Calculated properties

Ga3PAsSb in Imm2 by optB88-vdW → E_f -0.25 eV per atom
Li4Mg2ZnCdAs4 in I-42m by DFT (LDA) → harmonic mean of the directional hole effective masses 0.182 m_0, highest Gamma-point phonon wavenumber of the calculated cell 396.1 cm^-1
LaLuAg2Cu2Zn6 in Imm2, -1.6% (010) biaxial strain by DFT (r2SCAN) (remark: without LO-TO splitting) → highest phonon wavenumber at q = 0 (without LO–TO splitting) 250 cm^-1
TlCaRhI6 in P312 by r2SCAN+D3(BJ)-ATM+SOC → calculated minimum direct band gap 1.273 eV
InGa3PAs3 in R3m, +3% [1-100] uniaxial strain by r2SCAN+rVV10 → mean atomic volume 23.6 Å^3/atom
VCrIr3Fe3 in P-6m2 by DFT (r2SCAN) (remark: doubtful: two programs disagree under PBEsol) → net magnetization 0.60 μB per atom
Mg2Cd4S3Se3 in P3m1, +2% (0001) biaxial strain by DFT-PBEsol → calculated minimum direct band gap 1.067 eV
CoCuSn4 in P4/mmm by DFT-PBEsol → mean atomic volume 20.3 Å^3/atom
CsRb2LiF4 in Imm2 by DFT (r2SCAN) (remark: without LO-TO splitting) → highest phonon wavenumber at q = 0 (without LO–TO splitting) 384 cm^-1
PbRuTeO6 in P312, +1% (0001) biaxial strain by SevenNet-0 (machine-learned potential) (remark: without LO-TO splitting) → highest phonon wavenumber at q = 0 (without LO–TO splitting) 556 cm^-1
NiCuPb2 in P-3m1 by PET-OMat-S (machine-learned potential) → elastic stiffness coefficient c44 37.24 GPa, polycrystalline Poisson's ratio ν (Hill average) 0.342, longitudinal wave velocity of the polycrystalline aggregate 3.153 km s⁻¹, vt (polycrystal) 1.544 km s⁻¹, elastic-constant Debye temperature TD 189.9 K
HfCo3Al2 in P4/mmm by DFT-PBEsol (remark: without LO-TO splitting) → highest phonon wavenumber at q = 0 (without LO–TO splitting) 384 cm^-1
AgCuAl2Se4 in I-42m by HISS+SOC → electron effective mass 0.18 m_0
Ba4Ag in Pm-3m by vdW-DF-C09 → lowest zone-center optical phonon frequency (negative if imaginary) 28.19 cm^-1
In5AlSb4As2 in P3m1 by DFT-PBEsol → mean atomic volume 31.5 Å^3/atom
RbSrRhF6 in P312 by HISS → bulk elastic modulus 53 GPa